With r²SCAN, we obtain for a neutral Mo-site vacancy (site 4 of 4) in TiMo7 in P4/mmm (32-atom supercell) an average outward displacement of the defect's nearest neighbors of -0.034 angstrom and a greatest distance moved by any host atom of 0.089 angstrom.
With HSE06, we obtain for a neutral Ag vacancy in BaLaAgS3 in C2/m (36-atom cell) (remark: doubtful: the k-mesh, or the interpolation on it, may be too coarse) a calculated width of the largest electronic gap close to EF of 1.972 eV.
Calculations on a neutral Zr-on-Pd antisite in Zr6PtPd in Pm-3 (32-atom simulation cell, with respect to the elemental phases) with PBEsol yield an E_f of 1.84 eV.
Calculations on a 2D sheet of AsS2 in C2 (1-layer-thick film) with r2SCAN+D3(BJ)-ATM yield an E_vac − E_CBM of 3.39 eV.